Simulation summary

ruthenium copper oxide (RuCuO$_{4}$) (Pnc2), Sn$_\text{Ru}$ center, 1 in every 4 substituted by r²SCAN+rVV10 (remark: doubtful: it includes the strain energy of another functional's geometry) -> substitution energy E$_{sub}$ -0.65 eV
niobium tungsten molybdenum selenide (NbWMoSe$_{6}$) (Cm), N$_\text{Se}$ center (site 3 of 6), 1 in every 18 substituted by rVV10 -> substitution energy E$_{sub}$ 0.97 eV
zirconium oxide (Zr$_{3}$O) (P6$_{3}$22), Mo$_\text{Zr}$ center, 1 in every 18 substituted by HSE06 -> substitution energy E$_{sub}$ 1.76 eV
magnesium nickel oxide (Mg$_{2}$Ni$_{3}$O$_{8}$) (C2/m), N$_\text{O}$ center (next to 1 Mg and 2 Ni), 1 in every 16 substituted by r2SCAN -> substitution energy E$_{sub}$ 3.44 eV
Sc$_{3}$As$_{2}$Te (P6$_{3}$/mmc), Cl$_\text{Te}$ center, 1 in every 8 substituted by PET-OMAD-S (machine-learned potential) -> substitution energy E$_{sub}$ -0.09 eV
silver bismuth selenide (Ag$_{3}$BiSe$_{4}$) (C2/m), S$_\text{Se}$ center (next to 4 Ag and 2 Bi), 1 in every 16 substituted by PET-MAD-S 1.6 (machine-learned potential) -> substitution energy E$_{sub}$ 0.04 eV
InSb-I, Sc$_\text{In}$ center, 1 in every 16 substituted by r2SCAN -> substitution energy E$_{sub}$ -0.70 eV
lanthanum palladium phosphide (LaPdP) (P6$_{3}$/mmc), Zn$_\text{Pd}$ center, 1 in every 8 substituted by HSE06 (remark: doubtful: it includes the strain energy of another functional's geometry) -> substitution energy E$_{sub}$ 1.92 eV
intermetallic AuAg$_{2}$ (Fddd), Cd$_\text{Ag}$ center (next to 8 Ag and 4 Au), 1 in every 16 substituted by HSE06 -> substitution energy E$_{sub}$ -0.39 eV
cadmium mercury zinc telluride (Cd$_{2}$Hg$_{3}$Zn$_{2}$Te$_{7}$) (P1), Au$_\text{Hg}$ center (site 3 of 3), 1 in every 6 substituted by r2SCAN -> substitution energy E$_{sub}$ 0.81 eV
niobium manganese selenide (Nb$_{3}$MnSe$_{6}$) (P6$_{3}$22), I$_\text{Se}$ center, 1 in every 24 substituted by PET-OMat-S (machine-learned potential) -> substitution energy E$_{sub}$ 0.94 eV
Ag2ZnSnS3Te (P1), P substituting for S (site 2 of 2), 1 in 15 by r²SCAN+rVV10 -> substitution energy E$_{sub}$ 1.58 eV
indium gallium phosphide (InGaP$_{2}$) (P-4m2), Al$_\text{Ga}$ center (site 3 of 3), 1 in every 8 substituted by PBEsol -> substitution energy E$_{sub}$ -0.33 eV
tantalum platinum selenide (TaPt$_{2}$Se$_{6}$) (P-3m1), vanadium replacing Ta, 1 in every 4 substituted by PET-OMat-S (machine-learned potential) (remark: doubtful: it includes the strain energy of another functional's geometry) -> substitution energy E$_{sub}$ 0.05 eV
Zn4SSe2Te (Amm2), In substituting for Zn (next to 2 Se and 2 Te), 1 in 16 by PBEsol -> substitution energy E$_{sub}$ 1.50 eV
intermetallic Ti$_{2}$PdAl$_{8}$ (P4/mmm), Hf$_\text{Ti}$ center, 1 in every 8 substituted by HSE06 -> substitution energy E$_{sub}$ -0.02 eV
InGa3PAs3 (P3m1), Se substituting for P, 1 in 4 by PBEsol+D3 (remark: doubtful: it includes the strain energy of another functional's geometry) -> substitution energy E$_{sub}$ 0.06 eV
A15 AuV$_{3}$ (Pm-3n), Mg$_\text{Au}$ center, 1 in every 8 substituted by r2SCAN -> substitution energy E$_{sub}$ 1.54 eV
yttrium carbide (Y$_{5}$C) (R-3m), N$_\text{C}$ center, 1 in every 4 substituted by LDA (remark: doubtful: it includes the strain energy of another functional's geometry) -> substitution energy E$_{sub}$ -3.56 eV
intermetallic Rb$_{5}$Hg$_{19}$ (I4/m), Cd$_\text{Hg}$ center (4-fold site), 1 in every 19 substituted by PET-OMAD-S (machine-learned potential) -> substitution energy E$_{sub}$ 0.27 eV
intermetallic CrIr$_{3}$ (Pm-3m), vanadium replacing Ir, 1 in every 24 substituted by r2SCAN -> substitution energy E$_{sub}$ -0.33 eV
Cu$_{3}$P$_{2}$O$_{8}$ (R3), Si$_\text{P}$ center (site 2 of 2), 1 in every 4 substituted by r2SCAN (remark: not the ground state) -> substitution energy E$_{sub}$ 1.05 eV
CsYZnTe3 (Cmcm), Bi substituting for Te (6-fold site), 1 in 18 by r2SCAN -> substitution energy E$_{sub}$ 2.47 eV
SrCaRu2O6 (Amm2), P substituting for O (site 2 of 4), 1 in 18 by HSE06 -> substitution energy E$_{sub}$ 4.51 eV
Sr2CuGa (R3m), Zr substituting for Sr (site 1 of 2), 1 in 14 by optPBE-vdW (remark: doubtful: it includes the strain energy of another functional's geometry) -> substitution energy E$_{sub}$ 1.30 eV
Cu3Au-type Ir$_{3}$V, Li$_\text{V}$ center, 1 in every 8 substituted by r2SCAN -> substitution energy E$_{sub}$ 1.49 eV
intermetallic Ag$_{2}$PdSn (P-6m2), In$_\text{Pd}$ center, 1 in every 9 substituted by HSE06 (remark: doubtful) -> substitution energy E$_{sub}$ -1.24 eV
Ti2W2N3 (I4/mmm), P substituting for N (next to 4 Ti and 2 W), 1 in 15 by PET-MAD-S 1.6 (machine-learned potential) -> substitution energy E$_{sub}$ 4.30 eV
Mg3MnN3 (Cmcm), C substituting for N (6-fold site), 1 in 12 by HSE06 -> substitution energy E$_{sub}$ 3.07 eV
Ti2GaC MAX phase (P63/mmc), Se substituting for C, 1 in 8 by optB88-vdW (remark: doubtful: it includes the strain energy of another functional's geometry) -> substitution energy E$_{sub}$ 2.17 eV
intermetallic TiW$_{2}$ (Fd-3m), vanadium replacing Ti, 1 in every 8 substituted by r2SCAN -> substitution energy E$_{sub}$ 1.08 eV
intermetallic Ca$_{2}$PtAu (Fm-3m), Zr$_\text{Ca}$ center, 1 in every 16 substituted by HSE06 (remark: doubtful: it includes the strain energy of another functional's geometry) -> substitution energy E$_{sub}$ -0.02 eV